Simulation summary

- VSnSSe3 (space group Cm), sheet, 1 layer: PBE+D3(BJ) energy of cleavage 0.45 J m⁻²
- TaWMo (110) surface (space group I4mm), 6.7 Å film: GGA-PBEsol near-Fermi-level density of states (DOS, window half-width ≈ 0.2 eV) 0.997 states/eV per atom
- Ta3Nb3Ga4 (space group Amm2), Sn_{Ga} (site 1 of 3), 25% Sn: r²SCAN near-Fermi-level density of states (DOS, window half-width ≈ 0.4 eV) 0.349 states/eV per atom
- TiW (100) surface (space group Cmmm), 7.8 Å film: SevenNet-l3i5 (machine-learned potential) surface energy σ 2.82 J m⁻²
- CoC2N2S2 (space group C2/m), neutral C_{S}, 28-atom cell: r2SCAN+rVV10 net μ_spin per cell 4 Bohr magnetons, maximum atom-resolved spin moment 1.325 Bohr magnetons
- Sc2In2GaN5 (space group Cm), O substituting for N (site 4 of 5), 1 in 15: r²SCAN substitutional energy -1.69 eV
- K2TaNbO6 (space group P4/mmm), neutral H_{i}, 30-atom cell: GGA-PBE computed maximum gap around the Fermi energy 1.931 eV, computed energy separation between the highest filled and lowest empty states 0.000 eV; vs measured: undoped KTa0.5Nb0.5O3 (alloy): band gap 3.6 eV
- KSn2Cl5 (space group Fmmm), Rb substituting for K, 1 in 4: r²SCAN unit-cell parameter a 11.38 Å, b 11.38 Å, lattice constant c 14.15 Å, average bond length at the dopant site (10 nearest neighbors) 3.465 Å, relative change in mean atomic volume 1.155 %
- VO2(R): DFT-LDA near-Fermi-level density of states (DOS, window half-width ≈ 0.2 eV) 0.777 states/eV per atom
- CoAl7 (space group P-6m2), Cu_{Co}, 1 in 4: GGA-PBEsol near-Fermi-level density of states (DOS, window half-width ≈ 0.4 eV) 0.449 states/eV per atom, net μ_spin per cell 0.003 Bohr magnetons, maximum atom-resolved spin moment 0.001 Bohr magnetons
- Sn2SSe (11-20) surface (space group R-3m), 8.4 Å film: HSE ionisation energy 5.02 eV
- NbSiC2 (space group P63mc): DFT-LDA elastic constant C33 410.7 GPa, elastic constant C44 42.65 GPa
- tetradymite-type Sb2SeTe2 (space group R-3m), Ti substituting for Sb, 3.85% Ti: PBE+D3(BJ) unit-cell parameter a 4.184 Å, lattice constant c 29.48 Å, average bond length at the dopant site (6 nearest neighbors) 2.734 Å, relative change in mean atomic volume 0.209 %
- Ni2GeSi (010) surface (space group P21/m), 5.1 Å film: DFT-LDA (remark: doubtful: it includes the strain energy of another functional's geometry) surface energy σ 1.87 J m⁻²
- MgB2TiO6 (space group R-3), neutral Mg_{Ti}, 40-atom cell, from the pure elements: GGA-PBEsol defect formation enthalpy ΔHf 5.89 eV
- HfSSe (space group P3m1), 2D form, 2 layers: GGA-PBEsol EA 5.12 eV